{"compound": "magnesium osmium oxide (MgOs2O6)", "space_group": "No. 136", "system": "element: Os", "method": "PBEsol+U+V (U and V by linear response)", "largest moment of an atom by PBEsol+U+V [μB]": 1.21}
{"compound": "Ca2FeTaO6", "space_group": "R3", "system": "element: Fe", "method": "PBEsol+U+V (U and V by linear response)", "largest moment of an atom by PBEsol+U+V [μB]": 3.92}
{"compound": "iron tungsten oxide (Fe2W3O8)", "space_group": "No. 9", "system": "element: Fe", "method": "PBEsol+U+V (U and V by linear response)", "largest moment of an atom by PBEsol+U+V [μB]": 3.42}
{"compound": "molybdenum oxide (Mo2O3)", "space_group": "No. 167", "system": "element: Mo", "method": "PBEsol+U+V (U and V by linear response)", "largest moment of an atom by PBEsol+U+V [μB]": 1.69}